Within r2SCAN ΔSCF on r2SCAN+rVV10 geometries, a surface Hf atom (bonded to 5 O and F, and to Ru of the adsorbate; 3.3 Å below the adsorbate-free surface's top heavy atom) beside intact adsorbed RuCp2 on amorphous HfO2 with 6.7 F per nm² (coverage 0.84 per nm²) (remark: its lab check passed, but had no case like this; one small patch, and a learned potential made the glass; the surface is metastable, as it has a lower form; less sure for a transition metal in a compound) is found to have a XPS chemical shift of Hf 4f7/2 from the substrate component of 0.69 eV, a Hf 4f7/2 BE shift from the substrate line (initial-state part only) of 0.78 eV and a final-state component of the Hf 4f7/2 CLS (referenced to the substrate line) of -0.09 eV.